BiSbTe4 [P3m1], temperature: 300 | Boltzmann equation in PET-MAD, on a structure that the potential relaxed and DFT didn't | share of the lattice thermal conductivity that is tunnelling between modes at 300 K by the Boltzmann equation in a learned potential 14.02 % | share of the heat-carrying phonons' scattering that is by four-phonon collisions at 300 K by the Boltzmann equation in a learned potential 7.2 % | free path beyond which half of the heat is carried at 300 K by the Boltzmann equation in a learned potential 19.4 nm | lattice thermal conductivity along a at 300 K by the Boltzmann equation in a learned potential 2.02 W/(m K) | lattice thermal conductivity along b at 300 K by the Boltzmann equation in a learned potential 2.02 W/(m K) | lattice thermal conductivity along c at 300 K by the Boltzmann equation in a learned potential 0.33 W/(m K)
TeSe₂ [#166], temperature: 300 | Boltzmann equation in PET-MAD, on a structure that the potential relaxed and DFT didn't | share of the lattice thermal conductivity that is tunnelling between modes at 300 K by the Boltzmann equation in a learned potential 7.93 % | share of the heat-carrying phonons' scattering that is by four-phonon collisions at 300 K by the Boltzmann equation in a learned potential 9.7 % | free path beyond which half of the heat is carried at 300 K by the Boltzmann equation in a learned potential 13.6 nm | lattice thermal conductivity along a at 300 K by the Boltzmann equation in a learned potential 3.29 W/(m K) | lattice thermal conductivity along b at 300 K by the Boltzmann equation in a learned potential 3.29 W/(m K) | lattice thermal conductivity along c at 300 K by the Boltzmann equation in a learned potential 0.43 W/(m K)